Au(111) deposited on BaSiN2(010); r2SCAN+rVV10; shortest distance across the interface: 3.31 Å; interfacial dipole energy: 3.38 eV
Au(100) deposited on PdP2O6(010); r2SCAN+rVV10; shortest distance across the interface: 2.32 Å
NbP(101) deposited on trigonal GeO2(10-10), lattice match 3; r2SCAN+rVV10; shortest distance across the interface: 2.13 Å
α-W(110) deposited on orthorhombic CaSnO3(010), lattice match 3; r2SCAN+rVV10; shortest distance across the interface: 1.94 Å; interfacial dipole energy: 0.663 eV